DFT results

## activated complex in the gas-phase protolytic reaction between SiBrI3 and HI that yields SiI4 and HBr, singlet path
ωB97X-D3(BJ) results
Si···Br separation in the bond undergoing cleavage: 2.48 Å
Mayer bond order of the breaking Si–Br bond: 0.69
H···I separation in the bond undergoing cleavage: 2.07 Å
Mayer bond order of the breaking H–I bond: 0.31
length of the forming Si–I bond: 2.73 Å
Mayer bond index for the forming Si-I bond: 0.72

## activated complex through which SiHBr3 and SiH4 exchange ligands in the gas phase to form SiH2Br2 and SiH3Br, singlet path
ωB97X-D3(BJ) results
length of the forming Si–Br bond: 2.61 Å
Mayer bond index for the forming Si-Br bond: 0.53

## activated complex in the gas-phase protolytic reaction between SiBr2Cl2 and HCl that yields SiBrCl3 and HBr, singlet path
ωB97X-D3(BJ) results
Si···Br separation in the bond undergoing cleavage: 2.50 Å
Mayer bond order of the breaking Si–Br bond: 0.74
H···Cl separation in the bond undergoing cleavage: 1.41 Å
Mayer bond order of the breaking H–Cl bond: 0.65
length of the forming Si–Cl bond: 2.33 Å
Mayer bond index for the forming Si-Cl bond: 0.69

## the product complex of the gas-phase ligand exchange WH3Br2 + SiH4 → WH4Br + SiH3Br, doublet
ωB97X-D3(BJ) results
Si-Br bond distance (bond that forms during the reaction): 2.29 Å
Si-Br MBO (bond formed on reaction): 0.96

## the transition state of the gas-phase ligand exchange MoBr4 + SiH2Cl2 → MoHBr3 + SiHBrCl2, triplet path
ωB97X-D3(BJ) results
length of the forming Si–Br bond: 2.51 Å
Mayer bond index for the forming Si-Br bond: 0.59